[DFT-r2SCAN] Na3PaTi2S6 (C2/m, no. 12): electron effective mass m* = 5.50 m_0
[r2SCAN+U+rVV10] NH4VBr3 (P63): electron effective mass m* = 6.00 m_0
[r2SCAN+rVV10] C8HF7N2 (P32, no. 145): electron effective mass m* = 11.00 m_0
[r2SCAN+rVV10] CaGa2Br4 (C2/m): electron effective mass m* = 0.62 m_0
[r2SCAN+rVV10] Cs2ThS3 (C2/m, no. 12): electron effective mass m* = 1.00 m_0
[DFT-r2SCAN] Zn2Te2O7 (P1, no. 1): electron effective mass m* = 1.10 m_0
[DFT-r2SCAN] Cs3SbBr2F6 (C2/m, no. 12): electron effective mass m* = 1.20 m_0
[r2SCAN+U] orthorhombic NdCoO3: electron effective mass m* = 1.00 m_0